DFT results

When Bi$_{2}$Fe$_{4}$O$_{9}$ (Pbam) is calculated with revPBE+D3 (remark: D3 may have made this false; in its own antiferromagnetic order), the magnetic moment is 0.00 μ_B/atom. When pyrophanite (manganese titanate) (R$\bar{3}$) is calculated with MS2 (remark: in its own antiferromagnetic order), the magnetic moment is 0.00 μ_B/atom. When cubic nickel oxide is calculated with MS2 (remark: in its own antiferromagnetic order), the magnetic moment is 0.00 μ_B/atom. When A15 Cr$_{3}$Ga is calculated with vdW-DF3-opt2, the magnetic moment is 0.00 μ_B/atom. When orthorhombic VIr is calculated with DFT (LDA), the magnetic moment is 0.00 μ_B/atom. We ran r2SCAN+D4 on orthorhombic YFeO3 (Pnma) (remark: in its own antiferromagnetic order) and found that its magnetic moment is 0.00 μ_B/atom. When CaTi2O4-type magnesium chromite is calculated with DFT-HSE06 (remark: in its own antiferromagnetic order), the magnetic moment is 0.00 μ_B/atom. When IrSi3 (P63mc) is calculated with PBE0, the magnetic moment is 0.00 μ_B/atom. When Ni$_{2}$TiIn (Fm$\bar{3}$m) is calculated with DFT-r2SCAN, the magnetic moment is 0.00 μ_B/atom. When Ni$_{3}$TeO$_{6}$ (nickel orthotellurate) (R3) is calculated with r2SCAN+U (remark: in its own antiferromagnetic order), the magnetic moment is 0.00 μ_B/atom. We ran DFT (LDA) on Mo$_{2}$N (dimolybdenum nitride) (I4$_{1}$/amd) and found that its magnetic moment is 0.00 μ_B/atom. When CuCrO2 (R-3m) is calculated with BEEF-vdW (remark: in its own antiferromagnetic order), the magnetic moment is 0.00 μ_B/atom. When tetragonal cesium superoxide (I4/mmm) is calculated with SCAN, the magnetic moment is 0.33 μ_B/atom. When Mn$_{3}$Ta$_{2}$O$_{8}$ (I4$_{1}$/a) is calculated with PBE+D3 (remark: D3 may have made this false; in its own antiferromagnetic order), the magnetic moment is 0.00 μ_B/atom. When ZnCr$_{2}$O$_{4}$ (zinc chromite) (Fd$\bar{3}$m) is calculated with DFT-PBE (remark: in its own antiferromagnetic order), the magnetic moment is 0.00 μ_B/atom. When ZrIr (Pm-3m) is calculated with r2SCAN+rVV10, the magnetic moment is 0.00 μ_B/atom.